With CCSD(T) with measured sublimation enthalpies and rev-vdW-DF2's formation energy of the solid, we obtain for the reaction NiCp2(g) + 2 SiH4(g) → NiSi2(s) + 2 CpH(g) + 3 H2(g) a reaction enthalpy at 298 K of -1.75 eV.
With ωB97M(2) with measured sublimation enthalpies, we obtain for the reaction MoH2Cp2(g) + 7 CH3OH(g) → Mo(s) + 7 CO(g) + 10 CH4(g) (remark: the same calculation in ωB97M-V missed its lab check) a reaction enthalpy at 298 K of -3.87 eV.
Calculations on the reaction Ir(CH2CHCH2)3(g) + 21 O3(g) → Ir(s) + 9 CO2(g) + 9/2 H2(g) + 21 O2(g) + 3 H2O(g) with ωB97M-V with measured sublimation enthalpies (remark: this method missed its lab check) yield a reaction enthalpy at 298 K of -85.45 eV.
With ωB97M(2) with measured sublimation enthalpies, we obtain for the reaction Ru(EtCp)2(g) + 14 O2(g) → Ru(s) + 14 CO2(g) + 9 H2(g) (remark: the same calculation in ωB97M-V missed its lab check) a reaction enthalpy at 298 K of -56.67 eV.